We ran r2SCAN+rVV10 on CrGeSe4 (space group C2/m) and found that its vertical distance between the top and bottom atoms of a layer is 3.02 Å, its interlayer d-spacing of the bulk is 5.89 Å and its shortest interatomic distance between layers is 3.63 Å.